DFT results

Sr3Cu4Zn4 in Immm by r²SCAN => volume per atom 21.3 Å^3/atom
CaZrV2O8 in I-4m2 by r²SCAN => mh (∥ ab) 3.8 m_e, hole effective mass along [001] 7.7 m_e
Ni9Si4B2 in I-42m by r²SCAN => absorption cross section per unit volume of a small sphere in water from 400 to 700 nm 16 μm²/μm³, absorption cross section per unit volume of a small sphere in water from 700 to 1350 nm 5.5 μm²/μm³
VCo2Ni8 in C2/m by r²SCAN => volume per atom 10.7 Å^3/atom
rhombohedral AgAu8Zn6 in R-3, No. 148 by r²SCAN => Drude plasma energy ħΩ_p 5.36 eV, root-mean-square Fermi velocity 8.26 ×10⁵ m/s, interconnect figure of merit ρλ 15.5 ×10⁻¹⁶ Ω m², lowest free-carrier plasma energy 5.04 eV, maximum plasma frequency 5.94 eV, ρλ product along the best axis 13.4 ×10⁻¹⁶ Ω m²
Ca2InBi2 in P63/mmc by r2SCAN+rVV10 => average QTAIM charge of Ca 1.39 e, average QTAIM charge of In -0.10 e, average QTAIM charge of Bi -1.34 e
MnSbSe in P21/c by r²SCAN => total magnetic moment per atom 1.33 μB/atom
orthorhombic MgRh2Ir in Cmmm, No. 65 by r²SCAN => E_form -0.26 eV/atom